Compound  Space group  Case  observed  Functional  Remark  Result
rhombohedral MgSnSTe  R3m, No. 160  (11-20)-oriented surface, 10.1 Å film  -  LDA  -  conduction band minimum below the vacuum level 4.14 eV
orthorhombic lead zirconium titanium oxide Pb3ZrTi2O9  Pmm2, No. 25  N-on-O substitution (N_O) (site 3 of 6), 1 in 18  -  r2SCAN  doubtful  cell spin magnetic moment 1 Bohr magnetons; maximum local spin moment 0.510 Bohr magnetons
HfTaSi4  P21/m  -  -  r2SCAN  -  DOS within ~0.4 eV of EF 0.369 states/eV per atom
InGaAs2  P3m1  -  Ga0.5In0.5As (alloy, F-43m): band gap 0.72 eV (polycrystal, 300 K, direct, n = 5e16 to 2.5e18 cm-3, photoconductivity)  HSE06  -  calculated direct gap Eg,dir 0.415 eV
hexagonal intermetallic CoCu  P-6m2, No. 187  (11-20)-oriented surface, 4.9 Å film  -  PBEsol  -  net magnetization 0.86 μB per atom
Ba6SiGeO10  I-42m  -  -  PBE  doubtful  hole eff. mass (directional harmonic avg.) 1.204 m₀
orthorhombic iridium tungsten oxide IrWO5  Amm2, No. 38  -  -  PET-OMat-S (machine-learned potential)  -  volume per atom 13.6 Å³/atom
monoclinic TaSnS2Se2  Pm, No. 6  two-dimensional structure, 1 layer  -  rev-vdW-DF2  -  formation energy from the elements -0.60 eV per atom